crystal; space group; case; method; remark; result
NH2/NH-terminated β-Si3N4(0001) with 6.0 NH2 nm⁻² and 6.0 NH nm⁻²; -; "N atom (in H7HfIN3Si; bonded to 2 H and Hf; accepting an H bond from N; one of 2 alike) of the adsorbed product of the step Hf-N-H* + SiH2I2 → Hf-N-SiH2I* + HI (earlier: HfCl4 binds at N-H and loses Cl as HCl, then NH3 replaces the grafted group's Cl with NH2, releasing HCl (three times)), areal coverage of 0.67 per square nanometer"; HSE06 ΔSCF on r²SCAN+rVV10 geometries; "not checked against measurements; the product may have lower forms"; nitrogen 1s core-electron binding energy shift (ΔCEBE) from N bonded to 3 H in gaseous NH3 -4.75 eV
layered hexagonal (held flat) GaN with Mg on 12.5% of the cation sites and Zr on 12.5% of the cation sites; -; stress-free, one quasi-random Ga36Mg6Zr6N48 cell; HSE06 on r²SCAN+rVV10 geometries; not checked against measurements; "E_VBM − E_VBM(wurtzite), aligned at the anions 0.44 eV; conduction band edge position relative to the wurtzite conduction band edge, aligned at the anions 0.07 eV"
wurtzite Zn0.67Mg0.33O(0001) film sandwiched between two Al(111) electrodes under short-circuit boundary conditions; -; 8 cation planes thick, ordered alloy with zigzag chains of the rarer cation, fcc Al strained to fit the film, single domain; LDA on r²SCAN+rVV10 geometries; "the same calculation in r2SCAN+rVV10 missed its lab check; an electrode reconstructed; an interface reacted; carriers spilled into the film in r2SCAN+rVV10, so barriers and fields reflect a pinned band edge, not the interface; includes any change in the interface's bonding"; n-type SBH difference between polarization states (away from minus toward the electrode) 0.03 eV
wurtzite gallium nitride; P6_3mc, No. 186; phosphorus incorporated on the gallium sublattice (P_Ga), defect charge of +2; PBEsol; -; "on-site force constant of P along the softest direction 34.6 eV/Å²; P self-force constant in the principal direction of intermediate stiffness 35.7 eV/Å²; maximum principal value of the onsite force-constant tensor Φ_ii of the phosphorus atom 35.7 eV/Å²"
Al(N(CH3)2)2(CH3) adsorbed on Al-terminated Al3Ti(110); -; -; optB88-vdW//rev-vdW-DF2; the same calculation in rev-vdW-DF2 missed its lab check; "chemisorption or physisorption energy (negative if bound) -2.64 eV; reaction energy to form it from solid aluminum and gaseous CH4, NH3 and H2 0.98 eV"
gaseous Fe(NO)2; -; name: dinitrosyliron; B2GP-PLYP-D3(BJ)//ωB97X-D3(BJ); not checked against measurements; "adiabatic IP 7.97 eV; vertical first electron affinity 1.74 eV"
post-reaction complex of the ligand exchange TiBr4 + AlCl3 → TiBr3Cl + AlBrCl2 in the gas phase; -; spin multiplicity 1; ωB97X-D3(BJ); -; "S_rel (298 K, 1 bar, separated reactants as zero) -149.3 J/(mol K); d(Ti–Cl) of the additional bond between the reactants 2.48 Å; MBO(Ti–Cl) for the additional bond between reactants 1 and 2 0.61; Σq_Hirshfeld (atoms of reactant 1) -0.05 e"
amorphous In-Ga-Zn oxide (In:Ga:Zn = 2:1:1); -; "Ga atom (neighbours O at 1.82, 1.88, 1.90 and 1.94 Å; nearest metal Zn at 3.00 Å), defect-free, quenched sample 2"; r²SCAN; "not checked against measurements; a learned potential made the glass"; ΔE_B(Ga 1s, initial state) with respect to the pristine-film Ga average -0.35 eV